Computed values

Within LAK on r²SCAN geometries, an In atom (bonded to 6 O; to 5 O without the defect; 2.45 Å from the defect) at interstitial H (charge -1; as a hydroxyl; nearest metals Ga at 2.4 Å, In at 2.4 Å, In at 2.7 Å, Ga at 2.9 Å and In at 2.9 Å) in amorphous phase of In-Ga-Zn-O with 5:1:3 cation stoichiometry (remark: such values missed their lab check, which had only other elements; a learned potential made the glass; the structure isn't a minimum in HSE06; metals trap two of the electrons, and in HSE06 such forms are almost never as stable as charge +1; includes a lasting rearrangement of the glass) is found to have a ¹¹⁵In quadrupolar coupling constant C_Q of -127 MHz.
Within LAK on r²SCAN geometries, an In atom (bonded to 5 O; to 6 O without the defect; 2.34 Å from the defect) at an O vacancy (charge 0; the missing O was bonded to 1 In, 1 Ga and 2 Zn; nearest metals Ga at 1.5 Å, Zn at 1.7 Å, In at 2.3 Å, Zn at 2.6 Å and Zn at 3.3 Å) in amorphous-phase InGaZnO4 (remark: such values missed their lab check, which had only other elements; a learned potential made the glass) is found to have a ¹¹⁵In quadrupolar coupling constant C_Q of 184 MHz.
Within r²SCAN with semicore states, an In atom (bonded to 6 O at 2.13 to 2.51 Å) in amorphous phase of In-Ga-Zn-O with 2:2:1 cation stoichiometry (quenched sample no. 8, free of defects) (remark: such values missed their lab check, which had only other elements; a learned potential made the glass) is found to have a ¹¹⁵In quadrupolar coupling constant C_Q of -154 MHz.
Within HSE06 on r²SCAN geometries, an In atom (bonded to 5 O at 2.09 to 2.19 Å) in amorphous In-Ga-Zn oxide (In:Ga:Zn = 1:3:2) (defect-free, quenched sample 3) (remark: such values missed their lab check, which had only other elements; a learned potential made the glass) is found to have a ¹¹⁵In quadrupolar coupling constant C_Q of 142 MHz.
Within HSE06 on r²SCAN geometries, an In atom (bonded to 5 O; 3.84 Å from the defect) at an O vacancy holding one H (charge +1; as H on metal; the missing O was bonded to 2 In and 2 Zn; nearest metals Zn at 2.0 Å, In at 2.1 Å, In at 2.4 Å, Zn at 2.6 Å and Zn at 3.1 Å) in amorphous phase of In-Ga-Zn-O with 3:1:1 cation stoichiometry (remark: such values missed their lab check, which had only other elements; a learned potential made the glass) is found to have a ¹¹⁵In quadrupolar coupling constant C_Q of 275 MHz.
An In atom (bonded to 5 O at 2.08 to 2.17 Å) in amorphous phase of In-Ga-Zn-O with 4:2:3 cation stoichiometry (quenched sample no. 2, free of defects) was studied in r²SCAN with semicore states (remark: such values missed their lab check, which had only other elements; a learned potential made the glass), where its ¹¹⁵In quadrupolar coupling constant C_Q equals 314 MHz.
An In atom (bonded to 5 O; 3.35 Å from the defect) at an O vacancy (charge 0; the missing O was bonded to 3 In; nearest metals In at 1.7 Å, In at 2.1 Å, In at 2.3 Å, In at 3.3 Å and In at 4.0 Å) in amorphous-phase In2O3 was studied in DFT (r2SCAN) (remark: such values missed their lab check, which had only other elements; a learned potential made the glass; the structure isn't a minimum in HSE06; it may ionize in a larger cell), where its ¹¹⁵In quadrupolar coupling constant C_Q equals 191 MHz and its ηQ equals 0.82.
An In atom (bonded to 6 O at 2.03 to 2.47 Å) in amorphous In-Zn mixed oxide with a molar In-to-Zn ratio of 5:1 (quenched sample no. 1, free of defects) was studied in DFT (r2SCAN) (remark: such values missed their lab check, which had only other elements; a learned potential made the glass), where its ¹¹⁵In quadrupolar coupling constant C_Q equals -287 MHz and its ηQ equals 0.22.